Simulation summary

DFT-r2SCAN gives FeWV2Ta2 (P4mm, No. 99) (remark: doubtful) a volume of 15.0 Å³ per atom.
DFT-r2SCAN predicts that HfBi2CaO6 (R3, No. 146) has a volume of 15.0 Å³ per atom.
PET-OMat-S (machine-learned potential) gives MoTa2V3C3 (P3m1) a shear modulus (Hill average) of 102.3 GPa, a Young's modulus (Hill average) of 267.0 GPa, an elastic constant C11 of 424.2 GPa, an elastic constant C12 of 127.4 GPa, an elastic constant C13 of 139.1 GPa and an elastic constant C33 of 396.9 GPa.
MACE-MPA-0 (machine-learned potential) predicts that Fe5W3 (P4/mmm, No. 123) has an elastic constant C44 of 110.3 GPa, a Poisson's ratio (Hill average) of 0.356, a longitudinal speed of sound in a polycrystal of 4.640 km/s, a transverse speed of sound in a polycrystal of 2.192 km/s and an elastic Debye temperature of 312.6 K.
PET-OMAD-S+D3(BJ) (machine-learned potential) predicts that LaYW2N6 (Amm2) has a volume of 13.9 Å³ per atom.
DFT-HSE06 predicts that InCu4Au (P3m1, No. 156) (remark: doubtful) has a density of states within about 0.2 eV of the Fermi level of 0.233 states/eV per atom.
DFT-PBEsol gives ordered Cs0.5Rb0.5LiSnS2 (Cm, No. 8) a mean distance from the Rb site to its 14 nearest neighbours of 3.776 Å.
DFT-PBEsol gives CuAgAsO4 (I-4, No. 82) a lowest optical phonon at the zone centre (negative if imaginary) of 72.30 cm⁻¹.
MACE-MPA-0 (machine-learned potential) gives Y4Te3Se2S2 (C2) a highest zone-centre vibration of the computed cell of 243.2 cm⁻¹.
DFT-r2SCAN gives ZrTaSi (I4/mmm) a resistivity from phonons at 300 K (in the basal plane) of 15.96 μΩ cm, a resistivity from phonons at 300 K (along c) of 26.86 μΩ cm, an electron-phonon coupling constant λ of 0.320 and an electrons' mean free path at 300 K of 9.722 nm.
PET-OMat-S (machine-learned potential) predicts that RhIrCa2N2 (Pmmm, No. 47) has a volume of 16.6 Å³ per atom.
DFT-HSE06 gives Ir3CoW2 (R-3m, No. 166) (remark: not the ground state; without LO-TO splitting) a highest zone-center phonon of 398 cm⁻¹.
PET-MAD-S 1.6 (machine-learned potential) predicts that Mg3Cd2Se5 (I-4m2) (on the lattice of Mg3Hg2Se5) (remark: without LO-TO splitting) has a highest zone-center phonon of 318 cm⁻¹.
rev-vdW-DF2 predicts that GaYN2 (R3m, No. 160) has an electron effective mass of 0.17 electron masses.
SOGGA predicts that ordered Sc0.4In0.2Al0.4N (R3m, No. 160) has a formation energy of -1.24 eV per atom.
r2SCAN+D4+SOC gives BiZn3ClI2 (Pm, No. 6) an electron effective mass of 0.13 electron masses.